A C atom (bonded to 3 H and Si; C-Si 1.86 Å; one of 2 alike) of intact adsorbed SiMe3(OEt) on dried a-SiO$_{2}$ with strained, exposed Si atoms and 1.4 free OH groups per nm² (adsorbed at an areal density of 0.69/nm²) was studied in r2SCAN+rVV10 (remark: one small patch, and a learned potential made the glass; the surface is metastable, as it has a lower form), where its interatomic distance between bonded C and H atoms equals 1.09 Å and its height relative to the topmost heavy atom of the surface before adsorption equals 2.2 Å.